Computed values

Compound, Symmetry, Case, Theory, Remark, Result, experiment
PtNiGeSi, Pmc21, "(010) surface, 12.0 Å film", PBEsol, doubtful: it includes the strain energy of another functional's geometry, surface energy 2.1 J/m2, -
herzenbergite (stannous sulfide), -, "(010) slab, film 4.0 angstroms in thickness", PBE, -, electron affinity 3.8 eV, "SnS (Pnma): electron affinity 3.65 eV (single crystal, 300 K, XPS and IPES)"
hcp elemental cadmium, No. 194, "(10-10) slab, film 7.6 angstroms in thickness", PBE+D3, doubtful, surface energy 0.6 J/m2, Cd (phase not stated): mean surface energy 0.675 J/m² (563 to 573 K)
tungsten mononitride, -, "(11-20)-cut slab, around 7 angstroms thick, outermost tungsten swapped out for tantalum", LDA, -, work function 4.7 eV, -
orthorhombic bismuth selenide chloride, No. 62, "(010) slab, film 6.2 angstroms in thickness", HSE06@PBE, -, electron affinity 4.1 eV, -
Fe4Co, I4/mmm, "(001) surface, 21.4 Å film", SevenNet-l3i5 (machine-learned potential), -, surface energy 2.6 J/m2, -
cubic cadmium monoxide, No. 225, "neutral O vacancy (VO), calculated in a cell of 32 atoms", HSE06, -, theoretical widest gap near the Fermi level 0.844 eV; theoretical gap between filled and empty levels 0.844 eV, undoped CdO (Fm-3m): optical gap 2.5 eV (direct)
monoclinic ordered Sc0.6In0.4N, No. 12, "Pb substitutional on In (PbIn), 1 of 6 replaced", PBE, doubtful, net spin moment of the cell 0.251 μB; largest spin moment on one atom 0.033 μB, -
tetragonal Al2NiCo, No. 123, "(110) slab, film 6.0 angstroms in thickness", r2SCAN, -, surface energy 2.1 J/m2, -
monoclinic Mo4S3Se2Te3, No. 8, "neutral Mo vacancy (VMo) (next to 2 S, 2 Se and 2 Te), supercell size: 24 atoms, reference: pure elements", rev-vdW-DF2, -, defect formation energy 4.4 eV, -
Cd2SSe, R-3m, "(11-20) surface, 7.9 Å film", PBE, -, theoretical smallest direct gap 0.263 eV, -
AgCoGaO3, Pmn21, "(100) surface, 6.0 Å film", PBE, -, theoretical band gap 0.0 eV, -
alpha-rhombohedral elemental boron, -, "neutral B self-interstitial (B(i)), supercell size: 48 atoms, reference: pure elements", optB88-vdW, doubtful: it includes the strain energy of another functional's geometry, defect formation energy 5.3 eV, -
monoclinic Sc5YN6, No. 12, "neutral Sc vacancy (VSc) (site 1 of 3), supercell size: 24 atoms, reference: pure elements", PET-OMat-S (machine-learned potential), -, defect formation energy 8.9 eV, -
orthorhombic TaScLu2O7, No. 40, -, r2SCAN, doubtful: it includes the strain energy of another functional's geometry, energy of mixing from Lu3TaO7 and Sc3TaO7 in the C2221 structure -13.54 meV/atom, -
C14 Os2Y, No. 194, "(10-10) slab, film 13.6 angstroms in thickness", PBEsol, -, surface energy 2.4 J/m2, -
tetragonal Al8Y3La, No. 115, -, LDA, doubtful: it includes the strain energy of another functional's geometry, energy of mixing from YAl2 and LaAl2 in the Fd-3m structure 14.60 meV/atom, -
β-NaFeO2-type magnesium silicon nitride, -, "(100) slab, film 7.9 angstroms in thickness", PBE, -, ionization energy 4.6 eV, -
orthorhombic ordered CdSe0.75Te0.25, No. 25, "Al substitutional on Cd (AlCd) (next to 4 Se), 25% Al-doped", PBE0, doubtful, theoretical widest gap near the Fermi level 1.046 eV; net spin moment of the cell 0.000 μB; largest spin moment on one atom 0.000 μB, -
magnesium dibromide, -, 2D slab, HSE06@PBE, -, ionization energy 7.6 eV, -
EuGe2-type strontium digermanide, -, "neutral Sr vacancy (VSr), 27-atom host supercell, Ge-rich regime", PET-OMAD-S (machine-learned potential), -, defect formation energy 0.7 eV, -
monoclinic caustic soda, -, "(010) slab, film 8.4 angstroms in thickness", HSE06@PBE, -, theoretical smallest direct gap 4.289 eV, -
CsCNS, -, "(100) film, about 8 Å thick, with O for the outermost S", HSE06@PBE, -, theoretical band gap 5.2 eV, -
monoclinic CuAu3Pd2SbSi3, No. 6, -, PET-OMat-S (machine-learned potential), -, volume 17 Å³/atom, -